Simulation summary

Task: estimate the r²SCAN result for Cu3AgCd2Ge2Se4Te4 (P1).
Answer: volume 26.6 Å³/atom

Task: estimate the LDA result for the hafnium titanium telluride Hf2TiTe6 (P-31m) (remark: doubtful: it includes the strain energy of another functional's geometry).
Answer: energy of formation -0.76 eV/atom

Q: What does PBEsol give for ZrIr2In (I4/mmm)?
A: The lowest optical phonon at the zone centre (negative if imaginary) is 127.5 cm⁻¹.

Task: estimate the r2SCAN+D3(BJ) result for a neutral interstitial hydrogen atom (H_i) in niobium telluride Nb2Te (P4/nmm) (24-atom cell).
Answer: largest shift of a host atom 0.079 Å

Task: estimate the HSE06 result for intermetallic Ca3Cu2Ga9 (Immm).
Answer: density of states within about 0.4 eV of the Fermi level 0.202 states/eV per atom

Task: estimate the PBEsol result for the wolframite NiWO4 (010) surface (5.6 Å film) (remark: not the ground state).
Answer: ionization energy 7.18 eV

Task: estimate the N12 result for a (001)-oriented surface of hafnium tantalum niobium germanide Hf2TaNbGe2 (Immm) (22.0 Å film).
Answer: work function 2.94 eV

Task: estimate the PBEsol result for a (001)-oriented surface of manganese iridium silicide Mn3IrSi (P2_13) (12.5 Å film) (remark: doubtful).
Answer: work function 4.48 eV

Q: What does PET-MAD-S 1.6 (machine-learned potential) give for a (001)-oriented surface of bismuth indium sulfide BiInS3 (Pnma) (19.5 Å film)?
A: The surface energy is 0.15 J/m2.

Task: estimate the HSE06 result for the (010) surface of ScHf3Pt2 (Pmc21) (8.1 Å film) (remark: doubtful: it includes the strain energy of another functional's geometry).
Answer: surface energy 2.15 J/m2

Task: estimate the PBEsol result for an antimony atom occupying a copper lattice site (SbCu) in intermetallic Pt7Cu (Fm-3m) (1 in 4) (remark: doubtful).
Answer: substitution energy -0.40 eV

Q: What does HSE06 give for As substituting for P (next to 4 In) in In4AlP4Sb (I-4m2) (1 in 12)?
A: The calculated widest gap near the Fermi level is 0.927 eV and the calculated gap between filled and empty levels is 0.927 eV.

Task: estimate the r2SCAN+rVV10 result for a free-standing 2D crystal of manganese iridium chloride MnIrCl6 (C2) (1 layer).
Answer: net moment 0.50 μB/atom

Task: estimate the PBEsol result for intermetallic CaAuInGa (C2/m).
Answer: lattice constant a 10.46 Å, lattice constant b 4.490 Å, lattice constant c 7.196 Å, density 8.295 g/cm³, mean distance to the nearest neighbour 2.799 Å and β of the conventional cell 92.28 °

Q: What does HSE06 give for the γ-BeCu (110) surface (9.4 Å film)?
A: The work function is 5.06 eV.

Task: estimate the r²SCAN result for the intermetallic ScAl2 (11-20) surface (P6/mmm) (11.1 Å film) (remark: doubtful).
Answer: density of states within about 0.2 eV of the Fermi level 0.512 states/eV per atom

Task: estimate the PBEsol result for a (001)-oriented surface of barium molybdenum oxide BaMoO4 (P2_1/m) (14.9 Å film).
Answer: electron affinity 1.70 eV

Task: estimate the PBEsol result for LiBaGaP2 (C2/m).
Answer: volume 21.4 Å³/atom

Task: estimate the TM result for the Ba2HfOS3 (010) surface (Immm) (5.0 Å film).
Answer: electron affinity 2.02 eV

Task: estimate the PBEsol result for a (11-20)-oriented surface of cadmium sulfide CdS (R3m) (4.1 Å film).
Answer: electron affinity 3.82 eV
In experiments on CdS (P63mc), the electron affinity is 4.5 eV.

Task: estimate the HSE06 result for the MgH2OCl2 (001) surface (Pnma) (5.6 Å film).
Answer: electron affinity 1.44 eV

Task: estimate the HSE06 result for the yttrium manganese aluminum germanide Y3MnAl3Ge2 (P-62m) (remark: not the ground state).
Answer: density of states within about 0.2 eV of the Fermi level 0.349 states/eV per atom, spin polarisation near the Fermi level 9.35 % and largest spin moment on one atom 3.747 μB

Q: What does vdW-DF3-opt1 give for a (11-20)-oriented surface of hafnium zinc nitride Hf2ZnN (R-3m) (9.6 Å film) (remark: doubtful: it includes the strain energy of another functional's geometry)?
A: The surface energy is 2.23 J/m2.

Task: estimate the PBEsol result for the (110) surface of MgZrZn2 (P4/mmm) (10.9 Å film).
Answer: work function 3.87 eV